| Crystal | Symmetry | System | Theory | Remark | Result |
|---|---|---|---|---|---|
| hexagonal BN | - | B_N–V_N center, at the measured lattice, charge +1, atom: B with 2 N at 1.37 to 1.38 Å, 1.6 Å from the defect | HSE06 ΔSCF on r2SCAN geometries | such values missed their lab check, which had only other elements | binding-energy shift of the B 1s photoemission peak from its position in the defect-free material 2.28 eV |
| 4H-SiC | P63mc | B on Si's site next to S on C's site, 4H polytype, charge +1, on the Si site with 4 C at 1.88 to 1.89 Å and the C site with 4 Si at 1.88 to 1.90 Å, atom: B with 3 C at 1.69 Å and 1 S at 2.07 Å, part of the defect | HSE06 ΔSCF on r2SCAN geometries | such values missed their lab check, which had only other elements | B 1s core-level binding energy shift relative to substitutional B on the Si site in charge state -1 1.47 eV |